Calculated properties

Within r2SCAN meta-GGA, Mg on Si's site in alpha-quartz SiO2 (P3221) (charge -2, C2 symmetry) is found to have an interatomic distance d_Mg–O from the defect Mg, averaged over 4 adjacent O atoms of 1.888 Å and a total magnetic moment (spin contribution) of 0 μ_B. Within HSE06 at r²SCAN's lattice, Mg_Zn in wurtzite zinc oxide (P63mc, #186) (trigonal C_3v center, charge q = 0) is found to have an interatomic distance d_Mg–O from the defect Mg, averaged over 4 adjacent O atoms of 1.957 Å.